DFT results

r²SCAN predicts that YNi4Sb2 (space group P4_2/mnm) has a unscreened plasma energy of free electrons of 2.94 eV, a least unscreened plasma energy over polarisations of 2.53 eV, a lowest plasmon of 16.48 eV, a plasmonic quality −ε1/ε2 at 633 nm of 0.07, a sunlight absorbed by an opaque piece of 46 % and a daylight through a 10 nm film of 32 %.